Calculated properties

We ran TASK on oxygen vacancy with incorporated sulfur near the interface between amorphous HfO2 and the amorphous In2O3 beneath it (z = 1.0 Å into amorphous HfO2, with z = 0 at interface 1) (remark: one site in one model; a metastable level in HSE06; the same calculation in HSE06 missed its lab check) and found that its (+4/+3) charge transition level above the VBM of amorphous In2O3 is 0.74 eV and its (+1/0) charge transition level above the VBM of amorphous In2O3 is 0.67 eV.